interstitially segregated C at the Σ3 (111)[1-10] STGB in bcc Mo, one C atom per 0.17 nm² of boundary, pulled along its normal at 0 K with the lateral lattice held, 30-site bicrystal 4.5 Å across at its narrowest with boundaries 14 Å apart by r2SCAN meta-GGA (remark: a rearranged structure's, as it gave way in part first, so it may depend much on the loading steps) → mean lateral stress (at the highest normal stress, tension positive) 24.4 GPa, shear stress on the boundary plane (at the highest normal stress) 0.0 GPa
dissociation of adsorbed NH2N into adsorbed NHN and H on Rh(211) by optB88-vdW//rev-vdW-DF2 (remark: the same calculation in rev-vdW-DF2 missed its lab check) → barrier height from the adsorbed reactant to the transition state 0.60 eV
wurtzite GaN, vacancy–As defect pair (V_{Ga}–As_{N}), in its lowest form at each charge by HSE06 hybrid DFT (remark: not checked against measurements) → relaxation volume in charge state -2 with the Fermi level at the valence band maximum 9.3 Å³, ΔV_rel (q = -2, EF = EC) -2.9 Å³, dE_f/dε_∥ ((001) biaxial strain, tension positive, charge state -2, EF = E_VBM) -71 meV/%, strain derivative of the defect formation energy for uniaxial stress along [100] (tensile strain positive), charge state -2, EF at the VBM, minimum over defect orientations -85 meV/%, strain coefficient of the formation energy (tension positive) for uniaxial loading along [100] with free lateral relaxation, most positive over orientations, charge -2, Fermi level at EV 6 meV/%
a free-standing (100) film of 6 cation layers cut from polar orthorhombic (Pca21) Hf0.5Zr0.5O2, polar axis c, Hf and Zr in alternate planes, 1×2 cell, bare by r²SCAN+rVV10 (remark: not checked against measurements) → mean cation–O bond length for 2-coordinate O on the positively polarized surface 2.02 Å, mean Bader charge of 2-coordinate oxygen at the positively polarised face -1.27 e, mean cation–O bond length for 3-coordinate O on the positively polarized surface 2.08 Å, mean Bader charge of 3-coordinate oxygen at the positively polarised face -1.31 e, mean cation–O bond length for 4-coordinate O on the positively polarized surface 2.23 Å, mean Bader charge of 4-coordinate oxygen at the positively polarised face -1.34 e
gaseous GaMeF⁻, singlet, anion of: fluoro(methyl)gallium by ωB97X-D3(BJ) → Ga–C distance 2.088 Å, Ga–F distance 1.889 Å, bond angle ∠(C–Ga–F) 95 degrees
amorphous Ga-Zn oxide (Ga:Zn = 2:1), O atom (bonded to 2 Ga and 1 Zn; 3.13 Å from the defect) at an O vacancy holding one H (charge +1; as H on metal; the missing O was bonded to 2 Ga and 1 Zn; nearest metals Ga at 1.8 Å, Zn at 2.2 Å, Ga at 2.8 Å, Ga at 3.1 Å and Ga at 3.3 Å) by HSE06 on r²SCAN geometries (remark: such values missed their lab check; a learned potential made the glass) → C_Q(¹⁷O) 4.77 MHz
rocksalt-structured Al0.67Sc0.33N with substitutional B at a cation fraction of 8.33%, stress-free, one quasi-random Al28Sc16B4N48 cell by r²SCAN+rVV10 → ECN(Al) 5.4, mean bond distance of Al to its bonded neighbours 2.045 Å, ECN(Sc) 5.6, mean bond distance of Sc to its bonded neighbours 2.163 Å, ECN(B) 2.9, mean bond distance of B to its bonded neighbours 1.504 Å
Nb at the symmetric [1-210] tilt grain boundary with (10-12) boundary plane in hcp Ru, substituting for Ru 2.9 Å from the boundary plane, one solute atom per 0.69 nm² by r2SCAN meta-GGA (remark: this method missed its lab check) → segregation energy from substitutional solution in bulk ruthenium (negative when the solute is bound) -0.14 eV